Simulation summary

Task: estimate the DD-RSH-CAM result for substitutional Pt on the Al site (Pt(Al)) in aluminium antimonide.
Answer: distance from the Pt atom to its nearest neighbour, Sb (charge -3) 2.55 Å and displacement of the Pt atom from the lattice site (charge -3) 0.02 Å